Calculated properties

Compound  Space group  Method  Result
W$_{2}$Cr$_{3}$Si  R$\bar{3}$m, No. 166  r²SCAN  asymptotic Curie temperature -143 K
Ba2ZnFe2F14  Pc  r2SCAN+U  conduction-band effective mass 26.00 mₑ